{"compound": "second intermediate in the aqueous cleavage of the Si-C bond of Si(OSiH3)3-CH3 (a cluster model of a low-k organosilicate) by NH2O⁻", "system": "3 further explicit waters, etchant at 1 mol/L, associative path; at this point: adduct", "method": "ωB97M-V/SMD//B3LYP-D4", "Si(central)–C(leaving) Wiberg index": 0.70, "IAO-derived charge of the silicon center [e]": 1.69, "IAO charge q(C) of the leaving atom [e]": -0.89}
{"compound": "gas-phase dissociative electron attachment e⁻ + GaCl2(NEtMe) → GaCl(NEtMe)⁻ + Cl", "method": "PBE0-D3(BJ)//ωB97X-D3(BJ)", "remark": "not checked against measurements", "thermochemical reaction threshold ΔE(0 K) [eV]": 2.02}
{"compound": "substitutional Ge at the Ni site 1.4 Å below the Al-terminated NiAl(100) surface", "method": "r2SCAN+rVV10 on rescaled rev-vdW-DF2 geometries", "remark": "the same calculation in rev-vdW-DF2 missed its lab check on pure metals; the clean slab may be magnetic; metastable, as the impurity lies over 1 eV lower away from the site", "energy to replace one nickel atom with germanium, using solid germanium and ferromagnetic solid nickel as reservoirs [eV]": 2.48}
{"compound": "ScRh3Si7", "space_group": "R-3c", "system": "r2SCAN lattice parameters and atomic positions", "method": "LAK + Boltzmann transport with a constant mean free path", "remark": "not checked against measurements", "relative resistivity change in a transverse magnetic field (orbital effect, averaged over three axes, B times mean free path of 100 T nm) [%]": 1.2, "relative resistivity change in a transverse magnetic field (orbital effect, averaged over three axes, B times mean free path of 1000 T nm) [%]": 62, "orbital Δρ/ρ (B ∥ I, three-axis average, Bℓ = 100 T nm) [%]": 0.54, "orbital Δρ/ρ (B ∥ I, three-axis average, Bℓ = 1000 T nm) [%]": 17}
{"compound": "r-TiO2 (rutile phase)", "system": "(101) film at +2% biaxial strain, space group P1, the ideal rutile cell's axes", "method": "PBEsol on r2SCAN+rVV10 geometries", "remark": "this method missed its lab check; its symmetry isn't settled", "optical dielectric constant along the a axis": 6.94, "b-axis optical permittivity": 7.00, "clamped-ion dielectric constant in the c direction": 8.70}
{"compound": "layered hexagonal (held flat) AlN with Lu on 33.3% of the cation sites", "system": "clamped to the wurtzite phase's (0001) plane at +1% biaxial strain, one quasi-random Al32Lu16N48 cell", "method": "r²SCAN", "remark": "not checked against measurements", "film energy relative to the wurtzite-type film [meV per formula unit]": 265.2}
{"compound": "MgO", "system": "N at an interstitial site (N_i), at the chemical-potential limit giving the lowest formation energy, Δμ(N) = -1.03 eV (elemental reference)", "method": "r2SCAN with HSE06 band edges", "remark": "a lower state may be missing; the guest may have taken a host atom's site; an unsure finite-size correction; not checked against measurements", "defect formation energy ΔHD,q (q = -3, EF = EV) [eV]": 24.29}
{"compound": "InGaZnO4", "space_group": "P2/m", "system": "W–Li defect pair (W_In–Li_Zn), cations ordered, energetically most favourable configuration at each charge", "method": "HSE", "remark": "not checked against measurements", "transition level ε(+1/0) measured from the VBM [eV]": 3.01, "pressure dependence of the (+1/0) level above EV, d(ET − EV)/dP [meV/GPa]": -16, "pressure coefficient of EC − ε(+1/0) [meV/GPa]": 39}
{"compound": "uncovered (110) face of molybdenum", "system": "Si atom (in SiH; bonded to H, and to 4 Mo of the surface) of reacted SiHCl3 (split into SiH (on Mo) and 3 × Cl (on Mo)), coverage = 0.89/nm2", "method": "RPBE ΔSCF on r2SCAN+rVV10 geometries", "remark": "its lab check passed, but had no case like this; other products may be lower", "binding energy of the Si 2p3/2 photoemission line (zero at the Fermi level, calibrated using one measured line) [eV]": 98.79}
{"compound": "P21/c-phase Hf0.5Zr0.5O2 with 6.25% of cation sites La, 6.25% of cation sites Ga and 3.12% of O sites vacant to compensate charge", "system": "fully relaxed, single Hf14Zr14La2Ga2O62 SQS", "method": "r2SCAN+rVV10", "effective CN of La": 6.9, "average bond length of La [Å]": 2.406, "effective CN of Hf": 6.5, "average bond length of Hf [Å]": 2.120, "effective CN of Zr": 6.6, "average bond length of Zr [Å]": 2.139}
{"compound": "InGaZnO4 (R3m) with Ti on 25% of the Ga sites (3.1×10²¹ cm⁻³)", "system": "crystal with Ga and Zn in separate layers, periodic array of neutral dopants, at the undoped r2SCAN lattice, no spin-orbit coupling", "method": "r²SCAN", "remark": "not checked against measurements; dopant states pin the Fermi level, so the carrier count is an estimate", "mean energy of the lowest minority-spin Ti d level in the conduction band (above the valence band edge) [eV]": 3.93, "bottom of the lowest minority-spin Ti d level in the conduction band (above the valence band edge) [eV]": 3.73, "top of the lowest minority-spin Ti d level in the conduction band (above the valence band edge) [eV]": 4.02, "filling of the lowest minority-spin Ti d level in the conduction band [%]": 0.0, "share on Ti of the lowest minority-spin Ti d level in the conduction band [%]": 68}
{"compound": "gaseous bis(pentamethylcyclopentadienyl)strontium (Sr(C5Me5)2)", "system": "C atom (bonded to 3 C and Sr; one of 10 alike), single molecule in vacuum", "method": "r2SCAN ΔSCF on r2SCAN+rVV10 geometries", "remark": "its lab check passed, but lacked some of these elements", "C 1s binding energy (referenced to the vacuum level, calibrated to one measured line) [eV]": 288.78, "XPS chemical shift of C 1s vs. C bonded to 4 H in CH4(g) [eV]": -2.06, "C 1s BE shift, initial-state part (reference: C bonded to 4 H in gas-phase CH4) [eV]": -0.12, "electronic relaxation part of the carbon 1s XPS shift, referenced to C attached to 4 H in CH4 vapour [eV]": -1.94}
{"compound": "Si(100)-(2×1) with two H per dimer, one on each dimer atom", "system": "reaction HfCp(OMe)3 → Hf(C5H5)(OMe)2* + OMe* (opening one of the surface's Si-Si bonds; HfCp(OMe)3 = (cyclopentadienyl)trimethoxohafnium), lateral cell area 1.18 nm², under 10 Pa of gas", "method": "transition-state theory on r2SCAN+rVV10", "remark": "this method missed its lab check on sticking probabilities; a lower path may exist; the product can fall back, so it assumes a further step that takes 1 s; with estimated vibrations", "log10 of the site-normalized net reaction rate in s⁻¹ at 150 °C, with competing channels neglected": -31.1, "log10 of the site-normalized net reaction rate in s⁻¹ at 250 °C, with competing channels neglected": -28.4, "log10 of the site-normalized net reaction rate in s⁻¹ at 350 °C, with competing channels neglected": -26.6, "log10 of the site-normalized net reaction rate in s⁻¹ at 450 °C, with competing channels neglected": -25.3}
{"compound": "gas-phase reaction ZrCp2(NEtMe)2 → ZrCp2(NEtMe) + NEtMe", "method": "a collision-limit estimate on ωB97M(2)//PBE0-D3(BJ)", "remark": "not checked against measurements", "maximum possible log10 k∞ at 200 °C, k∞ in s⁻¹": -11.3, "maximum possible log10 k∞ at 300 °C, k∞ in s⁻¹": -5.7, "maximum possible log10 k∞ at 400 °C, k∞ in s⁻¹": -1.7}
{"compound": "HfO2:Al (Pca2₁, 18.8% cation-site substitution, 4.69% of O sites vacant for charge balance)", "system": "fully relaxed, single Hf26Al6O61 SQS", "method": "r2SCAN+rVV10", "remark": "the polar phase is strongly distorted", "effective CN of Al": 4.7, "average bond length of Al [Å]": 1.876, "effective CN of Hf": 6.3, "average bond length of Hf [Å]": 2.107, "effective CN of O": 3.0, "average bond length of O [Å]": 2.054}
{"compound": "amorphous Al2O3 on amorphous In3GaZn2O8", "system": "Sn on In's site with added H (charge +2; 7.1 Å into the amorphous In3GaZn2O8 from the interface; nearest its centre are O at 1.1 Å, H at 1.5 Å and Sn at 1.5 Å) in a stack", "method": "PBEsol on HSE06 geometries", "remark": "atoms' shifts narrowly missed their lab check; one small model of the interface", "initial-state shift in the 1s binding energy of one oxygen atom caused by the defect centered 1.1 Å away [eV]": 0.94, "initial-state shift in the 1s binding energy of one oxygen atom caused by the defect centered 2.2 Å away [eV]": 0.66, "initial-state shift in the 1s binding energy of one oxygen atom caused by the defect centered 2.4 Å away [eV]": 1.57, "initial-state shift in the 1s binding energy of one oxygen atom caused by the defect centered 2.5 Å away [eV]": 0.62, "initial-state shift in the 1s binding energy of one oxygen atom caused by the defect centered 2.7 Å away [eV]": 0.77, "initial-state contribution to the defect-induced In 3d binding-energy shift ΔEB of an individual atom 2.7 Å from the defect center (algebraically lower of 2 distinct shifts at that distance) [eV]": 0.65}
{"compound": "aqueous cleavage of the Si-O bond of Si(CH3)3-OSi(OH)3 (a cluster model of a silylated oxide or low-k film) by two HF", "system": "3 additional explicit water molecules, 1 M preassociated etchant, direct pathway without adduct formation", "method": "ωB97M-V/C-PCM//B3LYP-D4", "remark": "this method missed its lab check; the change with temperature is unreliable", "log10 of the Eyring rate constant per bond (s⁻¹) at 80 °C and 1 M preassociated etchant": -4.6}
{"compound": "substrate-free Hf0.5Zr0.5O2 film 8 cation layers thick, cut parallel to the (-101) plane of the monoclinic P21/c crystal", "system": "alternating Hf and Zr planes, +1.5% biaxial strain, clean surfaces", "method": "HSE06 on r2SCAN+rVV10 geometries", "remark": "not checked against measurements; the k-mesh can miss a band edge", "average bulk-based EA of the two surfaces [eV]": 1.83}
{"compound": "bare Si(100)-p(2x2) slab with buckled dimers compared with an amorphous HfO2 slab terminated by 6.7 OH per nm²", "system": "initial uptake of GeH4 with no inhibitor, precursor pressure at the surface 10 Pa", "method": "transition-state theory on rev-vdW-DF2//r2SCAN+rVV10 (no better than guessing on published processes)", "remark": "this method missed its lab check on sticking probabilities; first steps on ideal surfaces, not a film's selectivity; one patch of a glass that a learned potential made; the limits are for a further step that takes 1 s or no time; this approach missed its lab check on selectivity; uptake on bare Si may be too low", "lower-bound log10 uptake selectivity (rate on bare Si over rate on HfO2) at 400 °C": 5.7, "lower-bound log10 uptake selectivity (rate on bare Si over rate on HfO2) at 500 °C": 5.1, "lower-bound log10 uptake selectivity (rate on bare Si over rate on HfO2) at 600 °C": 3.8, "upper limit of the log10 uptake rate ratio, bare Si vs. HfO2, at 400 °C": 10.5, "upper limit of the log10 uptake rate ratio, bare Si vs. HfO2, at 500 °C": 9.2, "upper limit of the log10 uptake rate ratio, bare Si vs. HfO2, at 600 °C": 7.4}
{"compound": "a-In–Ga–Zn–O with cation ratio In:Ga:Zn = 3:1:2", "system": "O atom (of a hydroxyl; neighbours In at 2.17 Å (which has 6 O), In at 2.19 Å (5 O); H at 0.981 Å; 0.98 Å from the defect) at interstitial H (charge -1; as a hydroxyl; nearest metals In at 2.6 Å, In at 2.7 Å, In at 3.0 Å, In at 3.0 Å and In at 3.1 Å)", "method": "LAK on r2SCAN geometries", "remark": "such values missed their lab check; a learned potential made the glass; the structure isn't a minimum in HSE06; it may ionize in a larger cell; metals trap two of the electrons, and in HSE06 such forms are almost never as stable as charge +1; includes a lasting rearrangement of the glass", "¹⁷O C_Q [MHz]": -5.95, "electric field gradient asymmetry parameter": 0.49}
{"compound": "GaN", "system": "Cr replacing Ga (Cr_Ga), most stable geometry for each charge state", "method": "HSEsol", "remark": "not checked against measurements", "acceptor ionization energy (0/-1) [eV]": 3.08, "pressure dependence of the (0/-1) level above EV, d(ET − EV)/dP [meV/GPa]": 18, "pressure coefficient of EC − ε(0/-1) [meV/GPa]": 19}
{"compound": "4H-SiC", "system": "Ta at an interstitial site (Ta_i), 4H polytype, charge -1, atom: Si with 4 C at 1.87 to 2.03 Å and 1 Ta at 2.39 Å, 2.4 Å from the defect", "method": "r2SCAN ΔSCF", "remark": "such values missed their lab check; the frozen core may make Si's shifts 10 to 20% too large", "Si 2p XPS chemical shift vs. the equivalent site in the defect-free crystal [eV]": -0.72, "Si 2p core-level shift with respect to the site-averaged pristine bulk value [eV]": -0.74, "initial-state component of the silicon 2p XPS chemical shift, referenced to the same crystallographic site in the defect-free host [eV]": -0.41, "screening contribution to the Si 2p binding-energy shift with respect to the corresponding site in the pristine crystal [eV]": -0.31}
{"compound": "Si(001)-(2×1):H at −3.0% in-plane strain", "system": "neutral Sb atom on Si's site, 2.22 nm² supercell", "method": "r2SCAN+rVV10", "Hirshfeld charge of the Sb atom (in the top atomic layer, without that site's H) [e]": 0.07}
{"compound": "CuAu-I ordered In0.5Ga0.5As", "system": "H–Si defect pair (H_i–Si_Ga), In and Ga in alternate (001) planes (the real alloy is mostly random), charge 0, Cs symmetry, local vibrational mode: the 2nd highest of 5, a bend or wag of H across its bond to Si", "method": "RPBE at r2SCAN's lattice", "ω_harm (64-site cell, 1 k-point) [cm^-1]": 864}